First-principles data

| crystal | functional | remark | thermochemical threshold energy at 0 K [eV] |
|---|---|---|---|
| formation of the CO⁺/RhF(CO)<sub>2</sub>⁻ ion pair in electron collisions with free RhF(CO)<sub>3</sub> molecules | ωB97M-V//ωB97X-D3(BJ) | not checked against measurements | 13.54 |
| the gas-phase dissociative electron attachment e⁻ + GaMe(OSiH3) → Ga(OSiH3)⁻ + CH3 | r²SCAN-D4//ωB97X-D3(BJ) | not checked against measurements | 0.66 |
| the gas-phase dissociative electron attachment e⁻ + SnEtCl3 → SnEtCl2⁻ + Cl | r²SCAN-D4//ωB97X-D3(BJ) | not checked against measurements | 0.74 |
| the gas-phase dissociative ionization e⁻ + SnMe(OMe) → Sn(OMe) + CH3⁺ + 2 e⁻ | r²SCAN-D4//ωB97X-D3(BJ) | not checked against measurements | 12.44 |
| gas-phase dissociative electron attachment e⁻ + Ni(NMe2)2 → Ni(NMe2)⁻ + NMe2 | ωB97M-V//ωB97X-D3(BJ) | not checked against measurements; a ground state's spin is unsure | 2.02 |
| the gas-phase dissociative ionization e⁻ + SiF(NH2)3 → Si(NH2)3⁺ + F + 2 e⁻ | ωB97M-V//ωB97X-D3(BJ) | not checked against measurements | 12.31 |
| fragmentation of an isolated Mo(CO)5(PF3) molecule into Mo(CO)4(PF3)⁻ and CO upon electron attachment | B2GP-PLYP-D3(BJ)//ωB97X-D3(BJ) | not checked against measurements | -0.36 |
| gas-phase dissociative ionization e⁻ + ZnEt(NHtBu) → Zn(NHtBu)⁺ + C2H5 + 2 e⁻ | B2GP-PLYP-D3(BJ)//ωB97X-D3(BJ) | not checked against measurements | 10.24 |